Computed values

## Pt₂NiCu₅ (#160)
PET-OMat-S (machine-learned potential) results
lowest zone-center optical phonon frequency (negative if imaginary): 34.68 cm⁻¹

## AgCu (P4/mmm)
SevenNet-l3i5 (machine-learned potential) results
lowest zone-center optical phonon frequency (negative if imaginary): 40.79 cm⁻¹

## PtPd₈Sn₂ (#71)
MACE-MPA-0 (machine-learned potential) results
lowest zone-center optical phonon frequency (negative if imaginary): 52.54 cm⁻¹

## PdCuBr₆ (#12)
rVV10 results
lowest zone-center optical phonon frequency (negative if imaginary): 31.68 cm⁻¹

## RbMoTeO₆ (#149)
PET-MAD-S 1.6 (machine-learned potential) results
lowest zone-center optical phonon frequency (negative if imaginary): 70.06 cm⁻¹

## ZrTiPdIn (#99)
PET-MAD-S 1.6 (machine-learned potential) results
lowest zone-center optical phonon frequency (negative if imaginary): 87.23 cm⁻¹

## YTeBr (#59)
LDA results
lowest zone-center optical phonon frequency (negative if imaginary): 48.81 cm⁻¹

## MoGeO₄ (#109)
PBEsol results
lowest zone-center optical phonon frequency (negative if imaginary): 152.7 cm⁻¹

## ZrTiPd (#107)
EAM (force field) results
remark: doubtful: it relaxed to a cell whose proportions differ from the given one's by over 8%
lowest zone-center optical phonon frequency (negative if imaginary): 154.1 cm⁻¹

## Ca₂AlNbO₆ (#14)
MACE-MPA-0 (machine-learned potential) results
lowest zone-center optical phonon frequency (negative if imaginary): 112.3 cm⁻¹

## HfGe₂BiO₈ (#119)
SevenNet-0 (machine-learned potential) results
lowest zone-center optical phonon frequency (negative if imaginary): 88.38 cm⁻¹

## BaIrNiAs₂ (#119)
MACE-MPA-0 (machine-learned potential) results
lowest zone-center optical phonon frequency (negative if imaginary): 62.79 cm⁻¹